Simulation summary

Mg_3 on single-layer WSe2, unreacted with the surface / rev-vdW-DF2 (remark: the same calculation in r2SCAN+rVV10 missed its lab check; the program warned about an electronic state; the heaped form may be barely stable, or a saddle) / energy of the heaped or upright form less the flat-lying form 0.85 eV
6-atom Ni cluster on the TiN(111) surface terminated with a monolayer of O substituting for the next N layer, unreacted with the surface / RPBE (remark: the same calculation in r2SCAN+rVV10 missed its lab check; an idealized termination) / energy of the heaped or upright form less the flat-lying form -0.68 eV
a 3-atom Ag cluster on Ru(0001), with a quarter layer of O in hcp hollows (2×2), unreacted with the surface / RPBE (remark: the same calculation in r2SCAN+rVV10 missed its lab check) / energy of the heaped or upright form less the flat-lying form 0.36 eV
Ru_4 on clean Ta-terminated θ-TaN(0001), unreacted with the surface / PBEsol (remark: the same calculation in r2SCAN+rVV10 missed its lab check; a larger cell may hold a lower, longer shape) / energy of the heaped or upright form less the flat-lying form 3.19 eV